First-principles data

Within r2SCAN, Cu_Al at the Σ3 (112)[1-10] STGB in CsCl-type IrAl (on an Al site at a distance of 1.3 Å from the grain boundary plane, 1 solute atom per 0.88 nm² of boundary) (remark: not checked against measurements) is found to have an E_seg relative to a substitutional site in bulk IrAl (negative if bound) of -0.13 eV.